r2SCAN+rVV10 run on LiAgSiS3 (P21/c) finished: energy relative to competing phases = 46 meV atom⁻¹, cohesive energy = 3.93 eV atom⁻¹